Calculated properties

NaCl (sodium chloride) by PET-OMAD-S (machine-learned potential) → formation energy -1.83 eV per atom; vs observed: formation enthalpy -413 kJ/mol (NaCl type, 298 K)